Simulation summary

PET-MAD corrected by r²SCAN, by classical dynamics predicts that Ba2BiNbO6 [R-3] (element: O, temperature: 1200, vacancies: 2) has a log₁₀ D*(O) (value or upper bound, 1200 K, 2% O vacancies, MD with a DFT-corrected MLIP) of -8.01 cm²/s and an activation energy for O diffusion with 2% O vacancies from MD with a DFT-corrected potential of 1.09 eV.
PET-MAD corrected by r²SCAN, by classical dynamics gives tetragonal scheelite bismuth vanadium tetraoxide (element: O, temperature: 1200, vacancies: 2) (remark: an upper limit) a log₁₀ D*(O) (value or upper bound, 1200 K, 2% O vacancies, MD with a DFT-corrected MLIP) of -7.38 cm²/s and a log O-ion conductivity (or upper bound) at 1200 K with 2% O vacancies of -1.72 log₁₀ of S/cm.